Formula, Space group, Case, Theory, Remark, Result
zinc-blende boron phosphide, -, "Ge_P, net charge -1 per defect, number density 1 x 10^20/cm^3, scattering by free charge carriers excluded", r2SCAN + T-matrix and Boltzmann transport, this method missed its lab check on dopants that give free carriers, κph at 300 K for a 20 nm phonon-boundary scattering length 27.5 W/m-K; κph at 300 K for a 100 nm phonon-boundary scattering length 61.5 W/m-K; κph at 300 K for a 1000 nm phonon-boundary scattering length 109 W/m-K
β-gallium(III) oxide, C2/m, "Nb_Ga, octahedral Ga site, +2 charge state, phonon-carrier scattering neglected, defect concentration 1×10²⁰ cm⁻³, lattice parameters b < c < a", PBEsol (partly with r2SCAN force constants) + T-matrix and Boltzmann transport, the same calculation in r2SCAN missed its lab check on dopants that give free carriers; the defect's scattering is probably a little low, a-axis phonon thermal conductivity at 300 K 10.6 W/m-K; phonon thermal conductivity in the b direction at 300 K 16.8 W/m-K; lattice thermal conductivity perpendicular to the ab plane at 300 K 13.6 W/m-K
3C-silicon carbide, -, "B_C, net charge -1 per defect, number density 1 x 10^20/cm^3, scattering by free charge carriers excluded", r2SCAN + T-matrix and Boltzmann transport, this method missed its lab check on dopants that give free carriers; the defect's scattering is probably a little low; the change in the bonds probably reaches beyond the atoms calculated, phonon thermal conductivity at 300 K with defect-induced force-constant changes but no mass difference 453 W/m-K
monoclinic hafnia, -, "Fe_Hf, charge -1, 5 unpaired electrons, no free-carrier scattering, 1e20 defects/cm³, axes a < b < c", PBEsol (partly with r2SCAN force constants) + T-matrix and Boltzmann transport, the same calculation in r2SCAN missed its lab check on dopants that give free carriers; the defect's scattering is probably a little low; leaves out scattering by the defect's spin or reorientation; the host's anharmonic force constants fit less well than usual, a-axis phonon thermal conductivity at 300 K 11.6 W/m-K; phonon thermal conductivity in the b direction at 300 K 13.2 W/m-K; lattice thermal conductivity perpendicular to the ab plane at 300 K 10.1 W/m-K